DFT results

| crystal | symmetry | system | method | a-axis length [angstrom] | mean dopant–neighbour distance over the 5 closest atoms [angstrom] | volumetric strain based on volume per atom [%] |
|---|---|---|---|---|---|---|
| Br4 Fe1 Na2 | Cmmm, No. 65 | Br-site Cl (Cl_Br) (5-fold site), Cl doping level: 25% | HSE06 | 8.328 | 2.773 | -4.951 |